Computed values

BaZnH4 [Pnma], (2 1 0) slab by r2SCAN -> surface energy 0.36 J/m2
Nb3SeS3 [P63/m], (12-30) slab by r2SCAN+rVV10 -> surface energy 1.01 J/m2
LiTiO(AsO4) (lithium titanyl arsenate) [Pnma] by r2SCAN -> formation energy -2.34 eV/atom
LiAlTe2 [R3] by G0W0 with spin-orbit coupling -> calculated band gap 3.65 eV
InTe2 [P-3m1] by rev-vdW-DF2 -> density 6.72 g/cm³, energy above competing phases 69 meV/atom, states at Fermi level 0.57 per eV per atom
Ru4TeSe7 [R3] by r2SCAN+rVV10 -> shear modulus 101 GPa, Young's modulus 246 GPa
anti-K2NiF4-type Ca4Bi2O, (0 0 1) slab by r2SCAN+rVV10 -> surface energy 0.53 J/m2
CdPt3O6 [Cmmm] by a fit to the RPA's screening (on r2SCAN's bands) -> inverse range of the screening 1.43 Å⁻¹